Computed values

Q: What does HISS give for the SrMg3Cu (001) surface (space group No. 11) (13.7 Å film) (remark: doubtful: it includes the strain energy of another functional's geometry)?
A: The surface formation energy is 0.71 J/m^2.

Task: estimate the GGA-PBEsol result for the PtAu4Ag (110) surface (space group No. 36) (8.4 Å film).
Answer: surface formation energy 1.30 J/m^2

Q: What does r2SCAN+rVV10+SOC give for the MoPd3 (11-20) surface (space group No. 166) (11.0 Å film) (remark: doubtful: it includes the strain energy of another functional's geometry)?
A: The surface formation energy is 2.29 J/m^2.

Q: What does DFT-LDA give for the (110) surface of V3Al (space group P4/mmm) (8.6 Å film) (remark: doubtful: it includes the strain energy of another functional's geometry)?
A: The surface formation energy is 2.63 J/m^2.

Q: What does PET-OMat-S (machine-learned potential) give for the CoPt2Ni (11-20) surface (space group No. 166) (5.3 Å film)?
A: The surface formation energy is 2.18 J/m^2.

Q: What does DFT-LDA give for the CsTlF2 (001) surface (space group No. 12) (16.2 Å film) (remark: doubtful: it includes the strain energy of another functional's geometry)?
A: The surface formation energy is 0.24 J/m^2.

Q: What does SevenNet-l3i5 (machine-learned potential) give for the W2Mo9 (001) surface (space group No. 12) (10.9 Å film)?
A: The surface formation energy is 3.68 J/m^2.

Q: What does HSE06 hybrid DFT give for the ordered CdS0.75Te0.25 (11-20) surface (space group No. 160) (10.6 Å film)?
A: The surface formation energy is 0.28 J/m^2.

Q: What does GGA-PBEsol give for the HfW2RuO8 (010) surface (space group No. 35) (6.9 Å film)?
A: The surface formation energy is 1.18 J/m^2.

Q: What does DFT-LDA give for the (010) surface of In3Ga2P2As3 (space group Cm) (4.1 Å film) (remark: doubtful: it includes the strain energy of another functional's geometry)?
A: The surface formation energy is 0.64 J/m^2.

Task: estimate the r2SCAN meta-GGA result for the ordered In2S1.5Se1.5 (100) surface (space group No. 5) (19.6 Å film).
Answer: surface formation energy 0.38 J/m^2

Q: What does PET-OMAD-S (machine-learned potential) give for the Y2Te3 (001) surface (space group No. 70) (19.3 Å film)?
A: The surface formation energy is 0.42 J/m^2.

Q: What does mBEEF give for the Al2O3 (010) surface (space group No. 14) (18.0 Å film) (remark: doubtful: it includes the strain energy of another functional's geometry)?
A: The surface formation energy is 1.16 J/m^2.
Measurements on Al2O3 (phase not stated) find a mean surface energy of 0.905 J/m² (face).

Q: What does r2SCAN meta-GGA give for the Rb3NiO2 (100) surface (space group No. 136) (12.5 Å film)?
A: The surface formation energy is 0.45 J/m^2.

Task: estimate the WC result for the (110) surface of MgScHfFe (space group P4mm) (8.6 Å film) (remark: doubtful: it includes the strain energy of another functional's geometry).
Answer: surface formation energy 1.54 J/m^2

Q: What does LDA+SOC give for the (0001) surface of CrRu3 (space group P63/mmc) (4.2 Å film) (remark: doubtful: it includes the strain energy of another functional's geometry)?
A: The surface formation energy is 2.85 J/m^2.

Q: What does r2SCAN+rVV10 give for the TiNi2Al5 (100) surface (space group No. 139) (9.8 Å film)?
A: The surface formation energy is 2.11 J/m^2.

Q: What does PET-OMat-S (machine-learned potential) give for the ordered CdS0.25Se0.75 (010) surface (space group No. 12) (9.8 Å film)?
A: The surface formation energy is 0.49 J/m^2.

Task: estimate the r2SCAN+rVV10 result for the MnGa2O4 (110) surface (space group No. 12) (5.7 Å film) (remark: not the ground state).
Answer: surface formation energy 1.16 J/m^2

Q: What does PET-OMAD-S (machine-learned potential) give for the ordered Cd0.4Zn0.6S0.2Se0.8 (100) surface (space group No. 5) (13.7 Å film)?
A: The surface formation energy is 0.69 J/m^2.

Q: What does SOGGA give for the SrSbS2I (110) surface (space group No. 11) (12.6 Å film) (remark: doubtful: it includes the strain energy of another functional's geometry)?
A: The surface formation energy is 0.18 J/m^2.

Q: What does MS-PBEl give for the UCrO4 (001) surface (space group No. 14) (10.7 Å film) (remark: doubtful: it includes the strain energy of another functional's geometry)?
A: The surface formation energy is 0.89 J/m^2.

Task: estimate the GGA-PBEsol result for the (100) surface of MnFe3PtNi3 (space group Imm2) (8.9 Å film).
Answer: surface formation energy 2.58 J/m^2

Q: What does HSE06 hybrid DFT give for the MgAuBiTe3 (010) surface (space group No. 11) (8.8 Å film) (remark: doubtful: it includes the strain energy of another functional's geometry)?
A: The surface formation energy is 0.01 J/m^2.